Computed values

compound & symmetry & method & hydrostatic pressure coefficient of the energy gap [meV/GPa] & computed dE_g/d ln V [eV] & d ln μ/d ln V of the magnetic moment μ & hydrostatic bulk modulus [GPa] \\
\hline
rhombohedral FeI$_{12}$Y$_7$ & R$\bar{3}$, #148 & r2SCAN+rVV10 & -100 & 2.18 & 0.82 & 21.7 \\